According to GFN1-xTB (tight binding), ordered Ge$_{0.375}$Si$_{0.625}$ (Pm, monoclinic) has a volume of 22.9 Å³/atom.
According to SevenNet-l3i5 (machine-learned potential), the Ge$_2$SiC(11$\bar{2}$0) surface (P3m1, trigonal) (7.2 Å film) has a surface energy of 0.70 J/m2.
At the vdW-DF-cx level, the iron diboride(1 0 0) surface (Pnma, orthorhombic) (7.2 Å film) (remark: doubtful: it includes the strain energy of another functional's geometry) shows a surface energy of 3.32 J/m2.
According to r²SCAN+rVV10, In substituting for Zr in Hf3ZrO8 (P-42m) (1 in 4) has a net spin moment of the cell of 0.999 μB and a largest spin moment on one atom of 0.038 μB.
At the PBEsol level, an In atom occupying a Ge lattice site (In$_\text{Ge}$) (site 2 of 2) in ordered Sn$_{0.5}$Ge$_{0.25}$Si$_{0.25}$ (P3m1, trigonal) (1 in 8) shows a lattice constant a of 4.269 Å, a lattice constant c of 14.16 Å, a mean distance from the doped site to its 4 nearest neighbours of 2.692 Å and a change in volume per atom of 1.092 %.
At the PBE level, the (100) surface of SrSbBr (Fdd2) (3.7 Å film) (remark: doubtful: it includes the strain energy of another functional's geometry) shows a surface energy of -0.20 J/m2.
According to SCAN, PbCd$_3$Se$_4$ (Pm$\bar{3}$m, cubic) (remark: doubtful: it includes the strain energy of another functional's geometry) has an energy of formation of -0.54 eV/atom.
According to PBE, RhLi$_4$H$_4$ (I4/m, tetragonal) has a density of states within about 0.4 eV of the Fermi level of 0.141 states/eV per atom.
At the PET-OMAD-S (machine-learned potential) level, the fluorite-type platinum dialuminide(1 1 1) surface (Fm$\bar{3}$m, cubic) (10.2 Å film) shows a surface energy of 1.20 J/m2.
At the optB88-vdW level, a two-dimensional crystal of WNbS$_4$ (Cm, monoclinic) (1 layer) shows a density of states within about 0.2 eV of the Fermi level of 0.439 states/eV per atom.
According to LDA, a (0 0 1) slab of reidite (zirconium silicate) (5.3 Å film) has a calculated smallest direct gap of 4.034 eV.
According to RPBE, the CuCo$_2$(0 0 1) surface (C2/m, monoclinic) (11.3 Å film) (remark: doubtful: it includes the strain energy of another functional's geometry) has a surface energy of 1.56 J/m2.
According to MACE-MPA-0 (machine-learned potential), a neutral H interstitial defect (H$_\text{i}$) in Ti$_2$ZrN$_3$ (I4/mmm, tetragonal) (30-atom cell, from the pure elements) has a defect formation energy of 1.24 eV.
According to rev-vdW-DF2, a sheet of GeBi2Te4 (R-3m) (1 layer) has an ionization energy of 5.37 eV.
At the PET-OMAD-S+D3(BJ) (machine-learned potential) level, HfZrSn2S8 (Pm) shows a shear modulus (Hill average) of 27.54 GPa and a Young's modulus (Hill average) of 68.49 GPa.
According to PET-OMAD-S (machine-learned potential), TaHfC$_2$ (R$\bar{3}$m, rhombohedral) has a volume of 11.5 Å³/atom.
At the LDA level, the β-Zr$_2$N$_2$S(11$\bar{2}$0) surface (7.1 Å film) shows an electron affinity of 4.31 eV.
According to PW91, the NiRuSi$_4$(1 0 1) surface (P4/mmm, tetragonal) (12.7 Å film) has a work function of 5.02 eV.
At the PBEsol level, the NiFeB$_2$(0 1 0) surface (Pmn2$_1$, orthorhombic) (5.1 Å film) shows a work function of 4.62 eV.
According to SevenNet-l3i5 (machine-learned potential), ordered Ge$_{0.5}$Si$_{0.5}$O$_2$ (C222$_1$, orthorhombic) has a volume of 15.4 Å³/atom.
At the r²SCAN+D3(BJ) level, the ordered Mg$_{0.5}$Hg$_{0.5}$Se(11$\bar{2}$0) surface (R3m, rhombohedral) (4.3 Å film) shows a calculated smallest direct gap of 2.315 eV.
According to LDA, InGaN2 (P3m1) has a calculated gap between filled and empty levels of 0.103 eV.
At the PBEsol level, the NbTi$_2$N$_3$(0 0 1) surface (Immm, orthorhombic) (18.2 Å film) shows a surface energy of 2.78 J/m2.
According to LDA, the (11-20) surface of WC-type NbN (P-6m2) (4.4 Å film) has a density of states within about 0.2 eV of the Fermi level of 0.852 states/eV per atom.
According to PBE+D3(BJ), an As atom occupying a Se lattice site (As$_\text{Se}$) (site 1 of 3) in ordered Hf$_{0.5}$Zr$_{0.5}$S$_{0.5}$Se$_{1.5}$ (P3m1, trigonal) (1 in 12) has a lattice constant a of 3.689 Å, a lattice constant c of 11.84 Å, a mean distance from the doped site to its 3 nearest neighbours of 2.660 Å and a change in volume per atom of -1.540 %.
According to PW91, the ordered MgS$_{0.5}$Te$_{0.5}$(0 1 0) surface (Cm, monoclinic) (8.7 Å film) has an electron affinity of 3.46 eV.
According to PBE, the TaPO(0 1 0) surface (P2$_1$/c, monoclinic) (5.7 Å film) has a surface energy of 1.05 J/m2.
According to PBE0@PBE, a (010)-oriented surface of monoclinic In4GaAlN6 (Cm, no. 8) (15.3-Å-thick slab) has an electron affinity of 4.03 eV.
According to HSE06@PBE, 3C-SiC (F-43m) has a calculated band gap of 2.26 eV. Experimentally, SiC (F-43m) has a band gap of 2.36 eV (3C, 300 K).
According to PBE, ordered HfSn$_{0.5}$Si$_{0.5}$O$_4$ (I$\bar{4}$m2, tetragonal) has a hole mass (harmonic mean over directions) of 3.716 m_e, a Young's modulus (Hill average) of 174.8 GPa and a highest zone-centre vibration of the computed cell of 907.0 cm⁻¹.
At the PET-OMAD-S (machine-learned potential) level, CdZnBeTe$_3$ (Cc, monoclinic) shows a bulk modulus of 48 GPa.
According to PBEsol, the InScYN$_3$(1 1 0) surface (I4mm, tetragonal) (4.7 Å film) has an ionization energy of 3.69 eV.